Simulation summary

CuPt-ordered In2PAs in R3m, +1.5% biaxial strain in the (0001) plane / GFN1-xTB (tight binding) / energy relative to the unstrained cell: 3.748 meV/atom / mean in-plane stress, positive in tension: 1.458 GPa
orthorhombic ordered NiGe0.5Si0.5 in Pmm2, orthorhombic, [001] axis strained uniaxially by +1.6% / MACE-MPA-0 (machine-learned potential) / energy relative to the unstrained cell: 2.763 meV/atom / uniaxial stress, positive in tension: 4.346 GPa
monoclinic Al6N5P in Cm, monoclinic, biaxially strained by -1% in the (001) plane / DFT-PBE / energy relative to the unstrained cell: 2.364 meV/atom / mean in-plane stress, positive in tension: -3.098 GPa
monoclinic Mg2ScGa3O8 in Cm, monoclinic, biaxially strained by -0.75% in the (001) plane / DFT-PBE / energy relative to the unstrained cell: 0.894 meV/atom / mean in-plane stress, positive in tension: -1.531 GPa
orthorhombic In2AlP2Sb in Imm2, orthorhombic, biaxially strained by -1% in the (001) plane / WC / energy relative to the unstrained cell: 1.446 meV/atom / mean in-plane stress, positive in tension: -0.879 GPa
tetragonal ordered Sc0.5Al0.5N in P4/mmm, tetragonal, biaxially strained by +1.6% in the (100) plane / PET-OMAD-S+D3(BJ) (machine-learned potential) / energy relative to the unstrained cell: 7.990 meV/atom / mean in-plane stress, positive in tension: 8.141 GPa
orthorhombic SnPb2SiGe4 in Amm2, orthorhombic, +1.5% biaxial strain parallel to (010), zero out-of-plane strain / DFT (LDA) / energy relative to the unstrained cell: 4.822 meV/atom / mean in-plane stress, positive in tension: 1.880 GPa
hexagonal close-packed Zr, [0001] axis strained uniaxially by -0.5% / EAM (force field) / energy relative to the unstrained cell: 0.212 meV/atom / uniaxial stress, positive in tension: -0.577 GPa
rhombohedral CoNi4Si10 in R-3m, rhombohedral, [0001] axis strained uniaxially by -2% / GFN1-xTB (tight binding) / energy relative to the unstrained cell: 1.535 meV/atom / uniaxial stress, positive in tension: -1.937 GPa
monoclinic FeNbSe4 in Cm, monoclinic, biaxially strained by +0.5% in the (100) plane / PBE+rVV10L (remark: doubtful: it includes the strain energy of another functional's geometry) / energy relative to the unstrained cell: -1.615 meV/atom
BaSrZr2O6 in Amm2, +1% biaxial strain in the (001) plane / rigid-ion Morse (force field) (remark: doubtful) / energy relative to the unstrained cell: 2.993 meV/atom / mean in-plane stress, positive in tension: 3.236 GPa
anatase TiO2 in I41/amd, -2% biaxial strain in the (110) plane / RPBE / energy relative to the unstrained cell: 6.243 meV/atom / mean in-plane stress, positive in tension: -4.172 GPa
hexagonal ordered Ge0.5Si0.5O2 in P63, hexagonal, -1.5% biaxial strain parallel to (0001), zero out-of-plane strain / rigid-ion Morse (force field) (remark: doubtful) / energy relative to the unstrained cell: 4.787 meV/atom / mean in-plane stress, positive in tension: -1.795 GPa
trigonal CdZnSSe in P3m1, trigonal, biaxially strained by +2% in the (0001) plane / DFT-PBE / energy relative to the unstrained cell: 5.410 meV/atom / mean in-plane stress, positive in tension: 1.878 GPa
MoSTe, two-dimensional structure, in-plane strain: +3%, biaxial / SCAN / energy relative to the unstrained cell: 24.19 meV/atom / mean in-plane stress, positive in tension: 3.733 N/m
tetragonal BaSrHf2O6 in P4/mmm, tetragonal, [001] axis strained uniaxially by -1% / SCAN / energy relative to the unstrained cell: 1.609 meV/atom / uniaxial stress, positive in tension: -3.514 GPa